First-principles data

Formula	System	Theory	Greatest distance moved by a host atom [Å]	Strain energy in the host matrix [eV]
subsurface C_i in Nb(110)	areal carbon concentration 1.6 nm⁻², lowest-energy configuration with the atom 2.15–4.3 Å below the surface	rev-vdW-DF2	0.51	1.05